DFT results

[r²SCAN] a-In-Zn-O (cation ratio In:Zn = 1:3), Zn atom (bonded to 4 O; 3.41 Å from the defect) at an O vacancy holding two H (charge 0; as two H on metals; the missing O was bonded to 1 In and 3 Zn; nearest metals In at 2.0 Å, Zn at 2.1 Å, Zn at 2.1 Å, Zn at 2.3 Å and In at 3.3 Å) (remark: not checked against measurements; a learned potential made the glass; with the core hole its sign may differ): initial-state Zn 1s core-level binding energy shift relative to the Zn average in the defect-free film = 0.17 eV, initial-state Zn 1s core-level binding energy shift relative to the same atom in the defect-free structure = 0.03 eV
[HSE06-D3(BJ)//r2SCAN+rVV10] (001) facet of CuCl2, reaction Cu* + 2 Cl* + NH3(g) → Cu vacancy + CuCl(NH2)(g) + HCl(g) at a top Cu atom (originally bonded to 4 Cl), 1.67 nm² cell (remark: r2SCAN+rVV10 missed its lab check on which materials etch; a lower magnetic state may exist; its electronic state is in doubt): energy of the overall reaction per atom removed = 4.25 eV
[r²SCAN] amorphous oxide with a metal composition of In:Ga:Zn = 1:4:1, Ga atom (bonded to 5 O; 2.56 Å from the defect) at interstitial H (charge -1; as a hydroxyl; nearest metals Ga at 2.4 Å, Ga at 2.6 Å, Zn at 2.7 Å, Ga at 2.8 Å and In at 3.0 Å) (remark: not checked against measurements; a learned potential made the glass; it may ionize in a larger cell; metals trap two of the electrons, and in HSE06 such forms are almost never as stable as charge +1; without the cell's charged background, about 0.2 eV higher per unit of positive charge; with the core hole its sign may differ): initial-state Ga 1s core-level binding energy shift relative to the Ga average in the defect-free film = 0.38 eV, initial-state Ga 1s core-level binding energy shift relative to the same atom in the defect-free structure = 0.01 eV
[rev-vdW-DF2 on r2SCAN+rVV10 geometries] glassy SrTiO3, reaction Sr-O + H2 → Sr-H + H-O of one molecule with one Sr-O bond, at one 2.59 Å bond picked as typical, with the attacked Sr bonded to 7 O, and the leaving O to 1 Ti and 3 Sr at angles of 89°, 97° and 110° to the bond (remark: not checked against measurements; a learned potential made the glass; other bonds change too; the search is unsure in glasses with a metal): initial-state energy (molecule next to the bond) referenced to the free gas and the bare glass = 0.56 eV
[r²SCAN] diffusion of the pair of substitutional O and a vacancy on N sites along the (10-12) twin boundary in WC-type TaN (remark: not checked against measurements; not relaxed in its magnetic state): ΔEm ([1-210]) = 3.53 eV, minimum migration barrier over directions, relative to the bulk value = -0.55 eV, migration barrier in the easiest direction minus the bulk's, plus the segregation energy = -3.66 eV
[r2SCAN+rVV10] (101)-oriented alpha-cristobalite SiO2 with 4.9 Q3 Si-OH surface sites per nm², band of the antisymmetric Hf-N stretch of N bonded to two C and Hf (mixed with the rock of CH3 bonded to N; symmetric N-C stretch of CH3 bonded to N; one mode per cell) at the reacting site after the step Zn-O-H* + Hf(NMe2)4 → Zn-O-Hf(NMe2)3* + HNMe2 (earlier: ZnMe2 binds at O-H and loses Me as CH4, then H2O replaces the grafted group's Me with OH, releasing CH4), 1.6 nm² cell (remark: the product may have lower forms): average bond length for the stretching mode = 2.020 Å, Cartesian harmonic force constant k coupling the two atoms along their bond = 20.1 eV/Å², weight of the assigned motion in the band = 48 %
[HSE06] θ-Al2O3 (space group C2/m), interstitial Ru, in the lowest form on its migration path (remark: the supercell may bias an open shell's anisotropy; not checked against measurements): lowest principal value of the defect elastic dipole, q = +1, Fermi energy at the valence-band maximum (expansion positive) = 5.8 eV, intermediate principal value of the elastic dipole tensor (positive = expansive) for charge state +1, Fermi level at the VBM = 17.2 eV, largest principal value of the elastic dipole tensor in charge state +1 with the Fermi level at the VBM (positive for lattice expansion) = 30.0 eV
[RPBE//rev-vdW-DF2] NiCp(NO) adsorbed on Ni-terminated δ-Ni2Si(100) (axes b < a < c) precovered with 4.8 I per nm², 1.05 nm² cell (remark: the same calculation in rev-vdW-DF2 missed its lab check on clean surfaces; an adsorbate's ring lies on the surface, and has nearly left its metal; it binds differently on the clean surface): change in adsorbate binding energy from the clean surface (positive = weakened, negative = strengthened) = 2.04 eV